crystal  space group  case  functional  result
monoclinic W3ZrHf4C8  No. 8  -2.4% equibiaxial strain in (001)  DFT (PBEsol)  distance from W to its farthest first-shell neighbor 2.380 angstrom; lattice strain Δd/d0 of the (001) planes 1.683 %
orthorhombic ordered Hf0.5Ti0.5WMo  No. 44  -  DFT (PBEsol)  distance from W to its farthest first-shell neighbor 2.651 angstrom
orthorhombic MoWTa  No. 42  -1.6% equibiaxial strain in (001)  DFT-LDA  distance from W to its farthest first-shell neighbor 2.778 angstrom; lattice strain Δd/d0 of the (001) planes 1.562 %
monoclinic TiWTa4C6  No. 12  +1.2% equibiaxial strain in (100)  r2SCAN meta-GGA  distance from W to its farthest first-shell neighbor 2.255 angstrom; lattice strain Δd/d0 of the (100) planes -0.826 %
monoclinic Mo2WHfN4  No. 12  +1% equibiaxial strain in (001)  r2SCAN meta-GGA  distance from W to its farthest first-shell neighbor 2.228 angstrom; lattice strain Δd/d0 of the (001) planes -0.614 %
orthorhombic Mo2WTaSe8  No. 25  +2.25% equibiaxial strain in (010)  r2SCAN+D3(BJ)  distance from W to its farthest first-shell neighbor 2.556 angstrom; lattice strain Δd/d0 of the (010) planes -0.870 %
monoclinic WZrO5  No. 6  +2% equibiaxial strain in (001)  r2SCAN meta-GGA  distance from W to its farthest first-shell neighbor 2.166 angstrom; lattice strain Δd/d0 of the (001) planes -0.738 %
monoclinic ordered WS0.25Se1.75  No. 6  +1% equibiaxial strain in (001)  PBE+D3(BJ)  distance from W to its farthest first-shell neighbor 2.551 angstrom; lattice strain Δd/d0 of the (001) planes -0.378 %
monoclinic TaWCN  No. 6  +1.5% equibiaxial strain in (001)  r2SCAN meta-GGA  distance from W to its farthest first-shell neighbor 2.292 angstrom; lattice strain Δd/d0 of the (001) planes -0.665 %
wurtzite-derived WZn3N4  -  -3.6% equibiaxial strain in (100)  DFT (PBEsol)  distance from W to its farthest first-shell neighbor 1.883 angstrom; lattice strain Δd/d0 of the (100) planes 3.667 %
monoclinic ordered W0.5Mo0.5STe  No. 8  +1.5% equibiaxial strain in (100)  r2SCAN+D3(BJ)  distance from W to its farthest first-shell neighbor 2.391 angstrom; lattice strain Δd/d0 of the (100) planes -1.036 %
orthorhombic WTa  No. 65  -  DFT (PBE)  distance from W to its farthest first-shell neighbor 2.823 angstrom
orthorhombic WGeO4  No. 52  +0.5% equibiaxial strain in (010)  r2SCAN meta-GGA  distance from W to its farthest first-shell neighbor 2.104 angstrom; lattice strain Δd/d0 of the (010) planes -0.262 %
W3MoSi8  C2/m  at 2.5 GPa  DFT (PBEsol)  distance from W to its farthest first-shell neighbor 2.612 angstrom; volume change -1.064 %
monoclinic ordered Zr0.5Ti0.5WSi2  No. 6  -1.5% equibiaxial strain in (001)  DFT (PBE)  distance from W to its farthest first-shell neighbor 2.701 angstrom; lattice strain Δd/d0 of the (001) planes 1.627 %
orthorhombic ordered W0.25Mo0.75S2  No. 25  -0.75% equibiaxial strain in (010)  r2SCAN+D3(BJ)  distance from W to its farthest first-shell neighbor 2.398 angstrom; lattice strain Δd/d0 of the (010) planes 0.280 %
monoclinic ordered W0.5Mo0.5O3  No. 11  +1.5% equibiaxial strain in (001)  rev-vdW-DF2  distance from W to its farthest first-shell neighbor 2.099 angstrom; lattice strain Δd/d0 of the (001) planes -2.195 %
orthorhombic WTiO4  No. 65  -1.2% equibiaxial strain in (001)  DFT (PBE)  distance from W to its farthest first-shell neighbor 2.027 angstrom; lattice strain Δd/d0 of the (001) planes 1.088 %
orthorhombic ordered W0.2Mo0.8  No. 69  -  DFT (PBE)  distance from W to its farthest first-shell neighbor 2.746 angstrom
orthorhombic WVN2  No. 25  under 10 GPa  DFT (PBEsol)  distance from W to its farthest first-shell neighbor 2.125 angstrom; volume change -2.489 %
W3Mo  P2/m  -0.8% biaxial strain in the (100) plane  DFT (PBE)  distance from W to its farthest first-shell neighbor 2.778 angstrom; lattice strain Δd/d0 of the (100) planes 0.695 %
monoclinic WNbSi4  No. 12  uniaxial [010] strain of -0.75%  DFT (PBE)  distance from W to its farthest first-shell neighbor 2.683 angstrom; mean transverse strain ε_trans 0.210 %
orthorhombic ordered W0.5Mo0.5  No. 65  +1% equibiaxial strain in (010)  DFT (PBE)  distance from W to its farthest first-shell neighbor 2.776 angstrom; lattice strain Δd/d0 of the (010) planes -0.894 %
monoclinic Al4W  No. 8  +0.5% equibiaxial strain in (010)  DFT (PBE)  distance from W to its farthest first-shell neighbor 2.848 angstrom; lattice strain Δd/d0 of the (010) planes -0.267 %